First-principles data

formula	space group	case	theory	remark	energy relative to the unstrained cell [meV/atom]	mean in-plane stress, positive in tension [GPa]
Ti2WS2Se4	P3m1	biaxial ε∥ = -1%, (0001) plane	GFN1-xTB (tight binding)	doubtful: it relaxed to a cell whose proportions differ from the given one's by over 8%	1.513	-1.057